{"compound": "VMnGa", "space_group": "I4mm, #107", "method": "r2SCAN+SOC", "density of electronic states g(E) within roughly 0.4 eV on either side of the Fermi level [states/eV per atom]": 0.768}
{"compound": "Pd2AuSn4(0001) surface", "space_group": "R-3m, #166", "system": "9.2 Å film", "method": "HSE06", "E_vac − E_F [eV]": 4.07}
{"compound": "TiVC(100) surface", "space_group": "I-4m2, #119", "system": "6.2 Å film", "method": "r²SCAN", "average nearest-neighbor distance [Å]": 2.000, "z_max − z_min of the slab's atomic positions [Å]": 4.398, "closest atom–atom distance [Å]": 1.873}
{"compound": "MnIr3", "space_group": "I4/mmm, #139", "method": "r²SCAN", "density of electronic states g(E) within roughly 0.4 eV on either side of the Fermi level [states/eV per atom]": 0.810, "maximum spin magnetic moment on a single atom [μB]": 3.582}
{"compound": "Pd2Si(100) surface", "space_group": "P4/nmm, #129", "system": "9.3 Å film", "method": "LDA", "remark": "doubtful: it includes the strain energy of another functional's geometry", "surface energy γ [J/m2]": 1.75}
{"compound": "BaPdO3", "space_group": "C2/m, #12", "method": "r2SCAN+D3(BJ)", "calculated E_g (direct) [eV]": 2.058}
{"compound": "CoPSe(001) surface", "space_group": "P2_13, #198", "system": "5.5 Å film", "method": "HSE06", "IP [eV]": 5.19}
{"compound": "CaPdMnGe2", "space_group": "I-4m2", "system": "(100) surface, 6.2 Å film", "method": "r2SCAN+rVV10", "density of electronic states g(E) within roughly 0.2 eV on either side of the Fermi level [states/eV per atom]": 0.447, "spin polarization near the Fermi level [%]": 26.66, "maximum spin magnetic moment on a single atom [μB]": 3.981}
{"compound": "Sr3Al2SnGe", "space_group": "Imm2, #44", "method": "PBEsol", "formation energy from the elements [eV per atom]": -0.52}
{"compound": "La4AgZn2Al(10-10) surface", "space_group": "R-3m, #166", "system": "4.6 Å film", "method": "PBEsol", "surface energy γ [J/m2]": 1.02}
{"compound": "Ca2Pt3PdZn4", "space_group": "C222, #21", "method": "r2SCAN+SOC", "density of electronic states g(E) within roughly 0.4 eV on either side of the Fermi level [states/eV per atom]": 0.283}
{"compound": "NaBH3(100) surface", "space_group": "P-1, #2", "system": "14.3 Å film", "method": "r2SCAN+D3(BJ)", "remark": "doubtful: a missing or small moment may come from starting with too little spin, or none", "E_vac − E_F [eV]": 4.07}
{"compound": "ZnWO4", "space_group": "P2/c", "system": "Cu substituting for W, 1 in 4", "method": "PBEsol+DMFT", "maximum dynamically screened moment of a d shell in the paramagnetic state [μB]": 0.000, "instantaneous d-shell moment (maximum over sites) [μB]": 0.885}
{"compound": "SrPtH4", "space_group": "Immm", "system": "(001) surface, 10.5 Å film", "method": "PBEsol", "calculated E_g (direct) [eV]": 1.811}
{"compound": "Ag3SbO4", "space_group": "P-43n, #218", "method": "vdW-DF3-opt1", "density of electronic states g(E) within roughly 0.4 eV on either side of the Fermi level [states/eV per atom]": 0.400}
{"compound": "Mg4SnSiO8", "space_group": "C2/m, #12", "system": "point defect O_i⁰, 28-atom cell, from the pure elements", "method": "r²SCAN", "defect formation energy [eV]": 1.50}